formula & space group & case & method & formation enthalpy [eV/atom] & measured \\
\hline
Cd3SiO4F2 & P21/m & - & HSE06 & -1.9 & - \\
YN & Cmmm & - & r2SCAN & -1.7 & YN (fcc, Fm-3m): formation enthalpy = -71.5 kcal/mol (298 K) \\
Ac3Os4Ge13 & I-4m2 & - & r2SCAN & -0.2 & - \\
vacancy-ordered double perovskite cesium platinum iodide & - & - & r2SCAN & -1.0 & - \\
Pt$_3$Ba$_2$ & Cmce, no. 64 & - & r²SCAN+rVV10 & -0.9 & - \\
Hf2GeSi3 & Pmmn & - & r2SCAN & -0.5 & - \\
ScGe$_5$Nb$_{18}$S$_{36}$ & P321, no. 150 & - & r2SCAN & -1.2 & - \\
RhThAsO & P4/nmm, no. 129 & - & r2SCAN & -2.2 & - \\
NaSiO$_4$H$_3$ & P$\bar{3}$1c, no. 163 & - & r²SCAN+rVV10 & -1.9 & - \\
RhNb$_2$Ta$_4$Se$_2$ & I4/mmm, no. 139 & - & rev-vdW-DF2 & -0.4 & - \\
Al$_3$GaO$_6$ & Cm, no. 8 & - & HSE06 & -2.8 & - \\
GaF3 & R-3c & no spin & r2SCAN & -2.9 & GaF3 (R-3c): formation enthalpy = -278 kcal/mol (single crystal, 298 K) \\
HgPd$_8$K$_3$ & R3m, no. 160 & - & r2SCAN & -0.1 & - \\
Ni$_3$Pr$_7$ & P6$_3$mc, no. 186 & - & r2SCAN & -0.2 & - \\
Tl$_8$Ge$_5$O$_{14}$ & R$\bar{3}$c, no. 167 & - & HSE06 & -1.3 & - \\
Na$_2$N$_2$H$_6$Te & C2/m, no. 12 & - & vdW-DF3-opt2 & -0.5 & - \\